With PBEsol, we obtain for diffusion of N interstitials along the Σ3 (112) symmetric tilt boundary with [1-10] tilt axis in CsCl-type RuAl (remark: not checked against measurements) a segregation energy from the same defect in bulk RuAl (negative if bound) of -1.06 eV.